Simulation summary

Formula  Space group  Theory  Remark  Energy of mixing from BaTiS3 and BaSnS3 in the P4mm structure [meV/atom]
Ba<sub>4</sub>Ti<sub>3</sub>SnS<sub>12</sub> (barium titanium tin sulfide)  I4mm  DFT-PBEsol  doubtful: the cell and its end members may not have kept one structure  33.40